DFT results

PBEsol run on AgCu2O4 (Imma), -0.5% biaxial strain in the (010) plane finished: V/N = 12.4 A^3/atom
PBEsol run on Ca3Fe2O5F2 (I4/mmm) (remark: doubtful) finished: V/N = 11.7 A^3/atom
HSE06 run on Cd8Ge (I4/mmm) finished: V/N = 22.0 A^3/atom
rSCAN run on TaFeGa5 (P4/mmm), -2.25% (001) biaxial strain finished: V/N = 14.8 A^3/atom